{"formula": "monoclinic Mo4Nb2N3", "sg": "C2/m", "xc": "PBE", "mean bond length between the Mo site and its 3 nearest neighbours [Å]": 2.113}